Simulation summary

| Crystal | Space group | Functional | Result |
|---|---|---|---|
| cubic CoRhGa2 | Fm-3m, cubic | DFT (r2SCAN) | 450 nm reflectance 47 %; 550 nm reflectance 52 %; 633 nm reflectance 58 %; 650 nm reflectance 59 % |
| orthorhombic Ba8MgIn2 | Immm, orthorhombic | DFT (r2SCAN) | magnitude of CQ(In) 85.2 MHz; highest In NQR frequency 13.3 MHz |
| orthorhombic In6GaSn5 | Immm, orthorhombic | DFT (r2SCAN) | mean Bader basin volume V_Bader of In 25.9 Å³; mean Bader basin volume V_Bader of Ga 22.1 Å³; mean Bader basin volume V_Bader of Sn 28.6 Å³ |
| CaPt2Zn5 | Immm | DFT (r2SCAN) | 11 component of the elastic stiffness tensor in Voigt notation 83.1 GPa; 12 component of the elastic stiffness tensor in Voigt notation 54.5 GPa; 13 component of the elastic stiffness tensor in Voigt notation 65.2 GPa; 22 component of the elastic stiffness tensor in Voigt notation 111 GPa; 23 component of the elastic stiffness tensor in Voigt notation 70.0 GPa; 33 component of the elastic stiffness tensor in Voigt notation 124 GPa |